When the reaction Ta-O-H* + LaCp3 → Ta-O-La(C5H5)2* + CpH (next cycle's ligand exchange; following O-H* + TaCl5 → O-TaCl4* + HCl and then O-TaCl4* + H2O → O-TaCl3(OH)* + HCl and then O-TaCl3(OH)* + H2O → O-TaCl2(OH)2* + HCl and then O-TaCl2(OH)2* + H2O → O-TaCl(OH)3* + HCl and then O-TaCl(OH)3* + H2O → O-Ta(OH)4* + HCl; the grafted Ta is bonded to one O and one OH of the surface) on SiO2(101) (α-cristobalite, 4.9 single silanols/nm²) (simulation cell of area 1.63 nm²) is calculated with HSE06-D3(BJ)//r²SCAN+rVV10, the calculated gap of the thin slab with its surface states (before the step) is 6.96 eV, the highest occupied level of the slab (before the step, relative to vacuum) is -8.42 eV, the lowest unoccupied level of the slab (before the step, relative to vacuum) is -1.46 eV, the calculated gap of the thin slab with its surface states (after the step, with any gaseous product gone) is 4.72 eV, the highest occupied level of the slab (after the step, with any gaseous product gone, relative to vacuum) is -6.14 eV and the lowest unoccupied level of the slab (after the step, with any gaseous product gone, relative to vacuum) is -1.42 eV.